Compound	Symmetry	Case	Method	Remark	Result
tetragonal TaMoN	No. 129	Se_N, doped with 12.5% selenium	r2SCAN+SOC	-	density of states within about 0.4 eV of the Fermi energy 0.268 states/eV per atom
Rh2NiZn4	I4/mmm	Al substituting for Zn, 1 in 16	r2SCAN	-	density of states within about 0.4 eV of the Fermi energy 0.230 states/eV per atom
hexagonal CuNiO2	No. 194	Co_Ni, substitution level 1/8	PBEsol	-	density of states within about 0.4 eV of the Fermi energy 0.466 states/eV per atom; DOS spin polarization near E_F 65.49 %; total spin magnetic moment of the cell 6.741 μ_B; maximum local spin moment 0.848 μ_B
monoclinic CaSc2Zn9	No. 12	Zn_Sc^×, supercell of 36 atoms	r2SCAN+D3(BJ)-ATM	-	density of states within about 0.4 eV of the Fermi energy 0.443 states/eV per atom
tetragonal YGa6Al	No. 123	-	r2SCAN-L	-	density of states within about 0.4 eV of the Fermi energy 0.393 states/eV per atom
tetragonal ScPd5Si	No. 123	V_Sc^×, supercell of 28 atoms	HSE06	-	density of states within about 0.4 eV of the Fermi energy 0.225 states/eV per atom
cubic Zr4O	No. 221	V_Zr^× (14-fold site), supercell of 40 atoms	r2SCAN	-	density of states within about 0.4 eV of the Fermi energy 0.793 states/eV per atom
trigonal Y3RhPd2Sn3	No. 157	Bi_Sn, substitution level 1/9	r2SCAN	-	density of states within about 0.4 eV of the Fermi energy 0.442 states/eV per atom
tetragonal La2Ni4AgSb3	No. 115	-	PBEsol	-	density of states within about 0.4 eV of the Fermi energy 0.566 states/eV per atom
tetragonal BaPdSn3	No. 107	V_Sn^× (8-fold site), supercell of 25 atoms	HSE06	-	density of states within about 0.4 eV of the Fermi energy 0.339 states/eV per atom
hexagonal VPd3	No. 194	Ag_Pd, substitution level 1/18	r2SCAN	-	density of states within about 0.4 eV of the Fermi energy 0.755 states/eV per atom; DOS spin polarization near E_F 55.46 %; total spin magnetic moment of the cell 8.794 μ_B; maximum local spin moment 1.559 μ_B
rhombohedral VMn3Se6	No. 146	Ti_Mn (site 2 of 3), substitution level 1/9	PBEsol	not the ground state; doubtful	density of states within about 0.4 eV of the Fermi energy 0.794 states/eV per atom; DOS spin polarization near E_F -4.34 %; total spin magnetic moment of the cell 24.07 μ_B; maximum local spin moment 3.063 μ_B